Os_Hf in monoclinic hafnium dioxide [P2₁/c, no. 14] (total spin moment of 3 μB in the +1 charge state and 2 μB in the 0 charge state) was studied in DFT-r2SCAN (remark: the host also self-traps holes; such barriers missed their lab check, and real ones can be far lower), where its classical hole capture barrier at charge 0 from the configuration coordinate diagram equals 0.66 eV and its ΔE_b for h⁺ capture (Marcus), initial charge state 0 equals 0.58 eV.

The (P_C–Vac_Si) defect complex in 4H-carborundum (on the hexagonal site of C and the quasi-cubic site of Si, magnetic moment 1 μB at charge -2 and 0 μB at charge -3, metastable configuration at charge -3) was studied in DD-r²SCAN (remark: the same atoms are lower as another defect; such barriers missed their lab check, and real ones can be far lower), where its classical activation energy for electron capture at charge -2, from the CC diagram equals 0.03 eV and its Marcus activation energy for electron capture by the defect in charge state -2 equals 0.03 eV.

Within DFT-r2SCAN, the (Vac_O–Vac_O) defect complex in monoclinic indium gallium zinc oxide [P2/m, no. 10] (ordered cations, at the O sites with nearest neighbours 3 In + 1 Zn (d_avg = 2.12 Å) and 3 In + 1 Zn (d_avg = 2.12 Å), spin moment 1 μB in the +1 charge state and 0 μB in the 0 charge state, with the 0 state in a metastable geometry) (remark: one charge is never the lowest (negative U); one charge would lose its carrier to a band; such barriers missed their lab check, and real ones can be far lower) is found to have a classical activation energy for electron capture at charge +1, from the CC diagram of 0.39 eV and a classical hole capture barrier at charge 0 from the configuration coordinate diagram of 0.31 eV.

Interstitial Pt in β-Si3N4 [P63/m] (net spin 1 μB at charge -1 and 0 μB at charge -2) was studied in DD-r²SCAN (remark: one charge is never the lowest (negative U); such barriers missed their lab check, and real ones can be far lower), where its classical activation energy for electron capture at charge -1, from the CC diagram equals 0.45 eV and its Marcus activation energy for electron capture by the defect in charge state -1 equals 0.47 eV.

The (P_Si–Vac_O) defect complex in alpha-quartz silicon dioxide (spin magnetic moments of 0 and 1 μB in charge states +1 and 0, respectively, metastable in charge state 0) was studied in DFT-r2SCAN (remark: one vibration describes it poorly; from an extrapolated curve; such barriers missed their lab check, and real ones can be far lower), where its classical activation energy for electron capture at charge +1, from the CC diagram equals 0.01 eV, its Marcus activation energy for electron capture by the defect in charge state +1 equals 0.00 eV and its ΔE_b for h⁺ capture (Marcus), initial charge state 0 equals 0.66 eV.

Mg_Si in elemental silicon (total spin moment of 1 μB in the -1 charge state and 0 μB in the -2 charge state) was studied in HISS (remark: from an extrapolated curve; such barriers missed their lab check, and real ones can be far lower), where its classical hole capture barrier at charge -2 from the configuration coordinate diagram equals 1.31 eV.

Within HISS, P_N in gallium(III) nitride (total spin moment of 1 μB in the +1 charge state and 0 μB in the 0 charge state) (remark: such barriers missed their lab check, and real ones can be far lower) is found to have a classical hole capture barrier at charge 0 from the configuration coordinate diagram of 0.01 eV and a ΔE_b for h⁺ capture (Marcus), initial charge state 0 of 0.01 eV.